Relaxed structures from a DFT study of interstitial H at the In core of the perfect 60° dislocation in InP (F-43m)

They can include metastable forms and reference structures, such as a clean host or a free molecule. Learned potentials proposed many of the starting structures, and made any amorphous part.

The defect in the dipole's cell (HIn288P288, charge +1), relaxed in r2SCAN:
577
Lattice="19.6787 -20.5315 -0.9592 23.5939 20.5315 0.4259 0 0 16.707" pbc="T T T"
P 23.9 -3.853 -0.064
In 19.039 -2.975 -0.071
In 26.297 -2.991 -0.051
P 16.701 -3.882 0.037
P 21.699 -7.26 0.122
P 29.083 -7.192 0.129
In 24.101 -6.413 0.089
P 31.571 -3.563 0.067
P 21.529 -17.531 0.219
In 23.987 -16.657 0.208
P 24.141 -14.09 0.225
In 26.586 -13.261 0.228
P 26.639 -10.672 0.189
In 21.772 -9.819 0.201
In 29.073 -9.812 0.211
In 16.901 -6.418 0.207
In 31.505 -6.229 0.184
P 11.419 -0.629 0.235
In 16.822 -16.671 0.278
P 16.952 -14.121 0.343
In 19.349 -13.239 0.267
P 19.374 -10.685 0.263
In 14.622 -9.842 0.402
P 14.546 -7.315 0.411
In 34.197 -2.85 0.44
P 12.242 -10.705 0.541
In 12.058 -3.082 0.454
In 9.824 -6.614 0.644
P 42.169 -0.463 0.604
In 37.499 0.455 0.631
P 35.015 -0.394 0.714
P 7.409 -7.331 0.771
P 9.8 -4.127 0.801
P 38.012 2.97 0.781
In 5.363 -2.934 0.936
In 35.86 7.315 0.899
In 33.45 4.083 0.958
P 33.442 6.583 1.011
P 6.046 -0.45 1.146
In 1.346 0.469 1.117
P 31.099 3.18 1.072
In 31.016 10.687 1.112
In 8.576 0.385 1.165
P 9.217 2.898 1.194
In 28.66 7.352 1.18
P 28.62 9.874 1.212
In 11.796 3.601 1.275
P 11.774 6.25 1.253
P 26.311 6.423 1.306
In 14.186 7.201 1.317
P 14.207 9.821 1.255
P 21.486 9.81 1.345
In 16.645 10.66 1.33
In 23.885 10.689 1.311
P 16.727 13.248 1.337
In 26.349 14.148 1.304
P 16.852 2.955 1.437
In 26.441 3.881 1.359
P 19.114 6.389 1.381
In 21.517 7.248 1.369
P 23.954 13.245 1.354
In 19.182 14.074 1.378
P 26.551 16.696 1.402
P 14.916 -0.557 1.46
P 24.103 2.96 1.465
In 19.258 3.823 1.467
P 19.476 16.633 1.504
In 21.923 17.548 1.467
In 17.254 0.403 1.624
P 22.153 -0.463 1.714
P 29.321 -0.415 1.711
In 24.514 0.428 1.702
P 20.264 -3.852 2.038
In 22.64 -2.989 1.998
In 31.42 0.862 2.039
P 27.672 -3.804 2.051
In 15.491 -3.005 2.105
In 30.111 -2.89 2.107
P 25.367 -7.245 2.185
In 20.478 -6.402 2.204
In 27.787 -6.382 2.201
In 20.366 -16.657 2.31
P 20.526 -14.1 2.349
In 22.943 -13.233 2.314
P 22.989 -10.667 2.289
P 30.275 -10.725 2.313
In 25.409 -9.821 2.27
P 18.102 -7.277 2.295
P 32.724 -7.159 2.294
P 17.944 -17.567 2.357
In 15.808 -13.23 2.442
In 18.186 -9.822 2.356
P 15.804 -10.694 2.478
In 13.357 -6.477 2.513
In 35.196 -6.39 2.457
P 13.214 -3.958 2.521
P 35.392 -3.807 2.516
In 11.047 -9.904 2.645
In 37.917 -2.985 2.587
P 11.011 -7.399 2.715
P 38.575 -0.482 2.71
In 41.033 0.437 2.689
In 34.046 0.695 2.847
In 6.286 -6.442 2.878
In 8.776 -3.175 2.918
In 36.956 3.931 2.883
P 6.376 -3.91 3.004
P 34.562 3.172 3.018
P 37.014 6.454 2.97
In 32.257 7.382 3.115
P 2.463 -0.43 3.202
In 4.931 0.463 3.231
In 29.916 4.048 3.171
P 32.217 9.891 3.185
P 9.523 -0.733 3.283
P 5.487 2.993 3.254
In 7.996 3.796 3.278
P 8.106 6.382 3.28
P 29.87 6.554 3.254
In 10.57 7.182 3.328
In 13 10.741 3.325
In 27.447 10.721 3.314
In 13.556 0.255 3.425
P 13.138 2.838 3.385
P 27.645 3.012 3.45
P 15.45 6.368 3.421
In 25.112 7.28 3.398
P 17.862 9.807 3.424
P 25.068 9.828 3.392
In 20.284 10.657 3.438
P 27.483 13.258 3.379
In 15.551 3.779 3.495
In 22.888 3.84 3.54
P 22.734 6.394 3.459
In 17.872 7.229 3.461
P 20.367 13.223 3.466
In 22.786 14.105 3.451
P 23.039 16.66 3.548
In 25.456 17.587 3.509
P 20.51 2.968 3.573
P 18.532 -0.458 3.754
P 25.75 -0.472 3.823
In 20.901 0.425 3.764
In 28.064 0.501 3.758
P 23.921 -3.849 4.103
In 19.03 -2.975 4.1
In 26.33 -2.99 4.102
P 16.695 -3.884 4.211
P 21.704 -7.258 4.297
P 29.084 -7.19 4.305
In 24.107 -6.409 4.261
P 31.573 -3.568 4.254
P 21.523 -17.533 4.392
In 23.982 -16.658 4.383
P 24.14 -14.091 4.401
In 26.585 -13.26 4.404
In 19.347 -13.24 4.442
P 19.376 -10.685 4.439
P 26.64 -10.671 4.365
In 21.774 -9.818 4.376
In 29.073 -9.807 4.387
In 16.899 -6.42 4.382
In 31.508 -6.227 4.36
P 11.42 -0.63 4.411
In 16.816 -16.675 4.454
P 16.951 -14.124 4.519
In 14.62 -9.845 4.578
P 14.544 -7.318 4.587
In 12.059 -3.082 4.632
In 34.201 -2.888 4.599
P 12.241 -10.709 4.716
In 9.824 -6.613 4.822
P 42.15 -0.467 4.769
In 37.481 0.445 4.803
P 7.409 -7.331 4.949
P 35.007 -0.414 4.882
P 9.801 -4.127 4.98
P 38.008 2.962 4.955
In 5.371 -2.934 5.113
In 33.449 4.074 5.127
In 35.858 7.31 5.073
P 31.095 3.179 5.247
P 33.441 6.576 5.185
P 6.05 -0.449 5.323
In 8.579 0.386 5.342
In 1.332 0.467 5.288
In 31.015 10.687 5.29
P 9.218 2.9 5.37
P 11.774 6.253 5.428
In 28.661 7.347 5.358
P 14.206 9.827 5.428
P 28.62 9.87 5.39
In 11.797 3.603 5.451
In 26.44 3.881 5.53
P 26.31 6.422 5.482
In 14.187 7.207 5.492
In 21.518 7.245 5.547
P 21.488 9.806 5.523
In 16.641 10.672 5.503
In 23.886 10.685 5.489
P 23.955 13.241 5.53
P 16.72 13.261 5.509
In 26.35 14.145 5.48
P 14.918 -0.558 5.637
P 16.853 2.953 5.614
P 24.101 2.96 5.639
In 19.258 3.822 5.644
P 19.114 6.388 5.557
In 19.171 14.091 5.55
P 19.403 16.655 5.627
P 26.563 16.692 5.58
In 21.868 17.548 5.625
In 17.256 0.402 5.801
P 22.145 -0.464 5.885
P 29.313 -0.416 5.883
In 24.505 0.428 5.871
P 20.256 -3.855 6.205
P 27.662 -3.805 6.227
In 22.629 -2.991 6.152
In 31.418 0.854 6.198
In 15.493 -3.006 6.283
In 30.101 -2.891 6.265
In 25.408 -9.823 6.445
P 25.365 -7.247 6.361
In 20.474 -6.404 6.376
In 27.783 -6.384 6.372
P 17.942 -17.567 6.533
In 20.364 -16.658 6.485
P 20.525 -14.101 6.525
In 22.942 -13.234 6.49
P 22.987 -10.669 6.465
P 30.274 -10.727 6.488
In 18.184 -9.824 6.53
P 18.099 -7.279 6.47
P 32.722 -7.162 6.474
In 15.806 -13.231 6.617
In 35.192 -6.39 6.635
P 15.802 -10.696 6.653
In 13.357 -6.478 6.689
P 13.215 -3.959 6.699
P 35.381 -3.807 6.707
In 11.047 -9.905 6.82
In 37.907 -2.986 6.753
P 11.011 -7.4 6.892
P 38.575 -0.485 6.881
In 41.033 0.437 6.86
In 34.047 0.693 7.001
In 6.286 -6.442 7.055
In 8.777 -3.175 7.097
In 36.953 3.929 7.053
P 37.012 6.451 7.145
P 6.378 -3.91 7.184
P 34.56 3.169 7.192
In 32.257 7.378 7.289
P 2.46 -0.431 7.369
In 4.928 0.463 7.403
P 5.486 2.993 7.427
In 29.917 4.039 7.35
P 29.87 6.547 7.433
P 32.216 9.888 7.361
P 9.524 -0.734 7.46
In 7.995 3.795 7.453
P 8.106 6.381 7.456
In 10.569 7.18 7.503
In 12.999 10.739 7.5
In 27.447 10.721 7.491
In 13.557 0.255 7.601
P 13.138 2.838 7.561
P 27.64 3.016 7.625
P 15.451 6.367 7.595
P 22.734 6.392 7.638
In 17.872 7.231 7.635
In 25.112 7.277 7.576
P 17.86 9.811 7.594
P 25.069 9.825 7.571
In 20.283 10.659 7.609
P 20.365 13.226 7.631
P 27.483 13.257 7.556
In 22.785 14.106 7.623
In 15.552 3.778 7.671
In 22.89 3.838 7.717
P 23.029 16.662 7.693
In 25.449 17.587 7.672
P 20.512 2.965 7.75
P 18.533 -0.46 7.932
In 20.903 0.422 7.942
In 28.047 0.506 7.919
P 25.735 -0.469 7.992
In 26.265 -2.996 8.24
P 23.876 -3.861 8.264
In 19.038 -2.977 8.278
In 24.093 -6.419 8.431
P 16.701 -3.884 8.389
P 31.545 -3.567 8.433
P 26.638 -10.675 8.541
P 21.693 -7.265 8.471
P 29.079 -7.197 8.478
In 31.5 -6.23 8.532
P 21.527 -17.532 8.565
In 16.819 -16.673 8.629
In 23.985 -16.659 8.558
P 24.14 -14.092 8.577
In 26.585 -13.263 8.58
In 19.346 -13.241 8.618
P 19.371 -10.688 8.614
In 21.768 -9.823 8.55
In 29.072 -9.816 8.563
In 16.9 -6.42 8.559
P 11.42 -0.63 8.588
P 16.95 -14.123 8.695
In 14.62 -9.845 8.754
P 14.545 -7.318 8.764
In 12.061 -3.082 8.81
In 34.177 -2.85 8.765
P 12.24 -10.708 8.892
P 42.164 -0.464 8.935
In 9.824 -6.614 8.999
P 35.02 -0.402 9.046
In 37.503 0.452 8.975
P 7.41 -7.332 9.125
P 38.008 2.968 9.13
P 9.803 -4.127 9.158
In 35.856 7.311 9.247
In 5.362 -2.934 9.288
In 33.447 4.072 9.3
P 31.096 3.163 9.428
P 33.44 6.574 9.361
P 6.044 -0.45 9.498
In 8.574 0.384 9.517
In 1.343 0.468 9.46
P 9.216 2.897 9.545
In 28.66 7.349 9.533
In 31.015 10.686 9.466
In 11.796 3.6 9.627
P 11.774 6.249 9.603
P 14.209 9.818 9.599
P 28.62 9.871 9.567
In 26.441 3.878 9.711
P 19.114 6.388 9.731
P 26.311 6.421 9.661
In 14.187 7.199 9.667
In 21.517 7.247 9.723
P 21.486 9.81 9.697
In 16.643 10.666 9.677
In 23.885 10.688 9.664
P 23.954 13.244 9.704
P 16.722 13.258 9.685
In 19.178 14.077 9.724
In 26.349 14.148 9.656
P 14.918 -0.558 9.814
P 16.854 2.954 9.791
P 24.102 2.958 9.818
In 19.259 3.821 9.82
P 19.447 16.641 9.762
P 26.55 16.696 9.752
In 21.904 17.548 9.787
P 29.287 -0.398 10.048
In 17.257 0.402 9.979
P 22.148 -0.466 10.067
In 24.507 0.426 10.052
In 22.637 -2.992 10.341
In 29.908 -2.907 10.312
P 20.261 -3.854 10.388
P 27.537 -3.843 10.364
In 31.418 0.832 10.374
P 25.338 -7.266 10.535
In 27.753 -6.418 10.534
In 15.495 -3.006 10.46
P 22.977 -10.676 10.641
In 25.396 -9.838 10.62
P 18.1 -7.278 10.648
P 32.732 -7.177 10.637
In 20.475 -6.404 10.555
P 17.951 -17.561 10.707
In 20.372 -16.658 10.66
P 20.524 -14.102 10.701
In 22.94 -13.24 10.665
P 30.273 -10.734 10.665
In 18.185 -9.822 10.707
In 15.807 -13.229 10.793
P 15.803 -10.694 10.83
In 35.209 -6.419 10.827
P 35.463 -3.82 10.82
In 13.358 -6.478 10.866
P 13.217 -3.959 10.876
In 38.023 -2.986 10.889
In 11.048 -9.905 10.998
In 41.063 0.442 11.031
P 11.012 -7.4 11.069
P 38.608 -0.471 11.051
In 6.285 -6.442 11.231
In 34.06 0.696 11.151
In 36.951 3.936 11.225
In 8.774 -3.175 11.273
P 37.012 6.457 11.321
P 6.374 -3.909 11.358
P 34.558 3.173 11.369
P 2.458 -0.43 11.548
In 29.916 4.043 11.522
In 32.257 7.38 11.465
P 32.217 9.889 11.538
P 9.522 -0.733 11.636
In 4.927 0.462 11.581
P 5.485 2.991 11.605
In 7.994 3.792 11.629
P 8.104 6.377 11.632
P 29.87 6.549 11.607
P 13.137 2.838 11.738
In 10.569 7.174 11.678
P 25.068 9.828 11.746
In 13.004 10.72 11.671
In 27.446 10.722 11.667
P 27.482 13.259 11.732
In 13.556 0.254 11.778
P 27.644 3.012 11.806
In 15.551 3.777 11.848
P 15.45 6.367 11.773
P 22.734 6.394 11.814
In 17.873 7.227 11.811
In 25.112 7.279 11.752
P 17.863 9.806 11.769
In 20.284 10.659 11.787
P 20.369 13.228 11.81
In 22.789 14.109 11.799
P 20.512 2.966 11.928
In 22.889 3.839 11.895
P 23.025 16.666 11.877
In 25.447 17.589 11.852
P 18.535 -0.459 12.11
In 20.904 0.423 12.122
In 28.049 0.501 12.114
P 25.739 -0.473 12.18
P 23.896 -3.856 12.459
P 31.053 -3.78 12.526
H 32.359 -3.211 12.465
In 19.039 -2.976 12.458
In 26.292 -2.992 12.46
In 24.098 -6.416 12.616
P 16.701 -3.883 12.567
P 21.524 -17.534 12.745
In 23.982 -16.665 12.736
P 26.615 -10.697 12.718
In 29.045 -9.857 12.741
In 21.773 -9.819 12.729
P 21.697 -7.26 12.651
P 29.016 -7.253 12.655
In 16.901 -6.419 12.737
In 31.445 -6.395 12.7
In 16.849 -16.65 12.807
P 24.131 -14.1 12.755
In 26.576 -13.28 12.758
In 19.356 -13.232 12.796
P 19.375 -10.68 12.793
P 11.419 -0.63 12.764
P 16.96 -14.106 12.873
In 14.621 -9.844 12.931
P 14.546 -7.317 12.941
In 12.059 -3.083 12.985
In 35.051 -2.722 13.026
P 12.242 -10.707 13.07
P 42.161 -0.462 13.123
In 9.824 -6.614 13.175
P 35.124 -0.235 13.242
In 37.607 0.522 13.158
P 7.409 -7.331 13.302
P 9.801 -4.127 13.333
P 38.037 3.024 13.309
In 35.86 7.313 13.426
In 5.363 -2.933 13.465
In 33.448 4.08 13.48
P 33.442 6.581 13.538
In 1.341 0.467 13.642
P 31.093 3.188 13.604
In 31.015 10.687 13.642
P 6.044 -0.449 13.675
In 8.575 0.385 13.694
P 9.216 2.898 13.723
In 28.661 7.349 13.709
P 28.62 9.872 13.742
In 11.795 3.6 13.804
P 11.773 6.249 13.781
P 26.311 6.423 13.836
In 14.186 7.199 13.846
P 14.207 9.82 13.782
In 23.885 10.689 13.841
In 26.349 14.148 13.833
In 26.442 3.881 13.888
P 19.114 6.388 13.909
In 21.517 7.247 13.899
P 21.487 9.809 13.874
In 16.647 10.649 13.855
P 16.746 13.242 13.861
P 23.953 13.246 13.882
In 19.194 14.089 13.904
P 26.551 16.696 13.93
P 14.918 -0.558 13.991
P 16.853 2.954 13.968
P 24.103 2.959 13.996
In 19.258 3.821 13.998
P 19.431 16.657 13.977
In 21.897 17.551 13.975
P 22.151 -0.464 14.246
P 29.322 -0.401 14.243
In 17.256 0.402 14.156
In 24.51 0.428 14.239
In 22.639 -2.99 14.526
In 31.441 0.856 14.512
P 20.264 -3.853 14.567
P 27.604 -3.82 14.6
In 15.494 -3.006 14.637
P 25.351 -7.255 14.718
In 20.477 -6.402 14.735
In 27.767 -6.4 14.74
In 29.999 -2.875 14.714
In 20.375 -16.656 14.842
In 22.943 -13.236 14.845
P 22.982 -10.671 14.82
P 30.273 -10.733 14.843
In 25.401 -9.83 14.802
P 18.101 -7.276 14.826
P 32.726 -7.168 14.828
P 17.954 -17.559 14.889
P 20.526 -14.099 14.88
In 18.187 -9.82 14.886
In 15.81 -13.226 14.974
P 15.805 -10.691 15.009
In 13.358 -6.477 15.043
In 35.215 -6.434 14.977
P 13.217 -3.958 15.052
In 11.048 -9.904 15.175
P 11.012 -7.399 15.245
P 35.543 -3.852 15.179
In 38.067 -2.986 15.175
In 41.068 0.444 15.228
P 38.614 -0.465 15.25
In 6.285 -6.441 15.408
In 8.774 -3.174 15.449
In 34.047 0.717 15.401
In 36.959 3.942 15.42
P 6.373 -3.908 15.535
P 34.562 3.191 15.549
P 37.015 6.463 15.501
In 32.259 7.381 15.644
P 2.459 -0.43 15.729
In 29.915 4.048 15.708
P 32.218 9.89 15.714
P 9.523 -0.733 15.813
In 4.928 0.462 15.76
P 5.486 2.992 15.783
In 7.995 3.792 15.808
P 8.104 6.377 15.811
P 29.871 6.554 15.785
In 27.446 10.723 15.843
P 13.137 2.838 15.915
In 10.569 7.175 15.859
In 25.112 7.28 15.929
P 25.068 9.828 15.923
In 13.002 10.726 15.859
P 27.481 13.26 15.909
In 13.555 0.255 15.954
P 27.643 3.016 15.983
In 15.55 3.778 16.025
P 15.45 6.367 15.951
P 22.734 6.395 15.99
In 17.873 7.227 15.99
P 17.863 9.806 15.952
In 20.284 10.659 15.964
P 20.371 13.228 15.991
In 22.79 14.11 15.98
In 25.449 17.589 16.031
P 20.512 2.967 16.105
In 22.889 3.84 16.072
P 23.027 16.667 16.06
P 18.534 -0.458 16.287
In 20.904 0.424 16.299
In 28.069 0.51 16.3
P 25.755 -0.469 16.357
